PBEsol at r²SCAN's lattice predicts that F on O's site next to a vacancy of Si in α-quartz SiO2 (P3221) (charge +1, C1 symmetry, local vibrational mode: the 2nd highest of 2 found about its light atoms, mainly a stretch of Si-F, in a phonon gap) (remark: its lab check passed, but had no case like this; further local modes may be missing) has a harmonic frequency calculated in the 72-atom host supercell with one k-point of 937 cm⁻¹. r²SCAN predicts that interstitial O next to interstitial O in diamond cubic Si (Fd-3m) (charge 0, Cs symmetry, local vibrational mode: the 3rd highest of 4) has a harmonic vibrational wavenumber of 696 cm⁻¹, a harmonic frequency calculated in the 64-atom host supercell with one k-point of 711 cm⁻¹ and an ω_harm (¹⁸O substituted for ¹⁶O at both defect O atoms) of 685 cm⁻¹.